{"compound": "bare Ru(0001)", "system": "reaction CH3S* → CH3* + S* at a full inhibitor layer of methanethiol (bound by MeSH → CH3S* + ½ H2; 6.3 per nm²), 1.57 nm² cell", "method": "transition-state theory on optB88-vdW//r2SCAN+rVV10", "remark": "r2SCAN+rVV10 missed its lab check on layers' densities and losses; the product can fall back, so it assumes a further step that takes 1 s; the products may lie far above their lowest places; with estimated vibrations", "log10(r_net / s⁻¹) per site at 150 °C, competing reactions neglected": -0.3, "log10(r_net / s⁻¹) per site at 350 °C, competing reactions neglected": -0.4, "log10(r_net / s⁻¹) per site at 450 °C, competing reactions neglected": -0.5}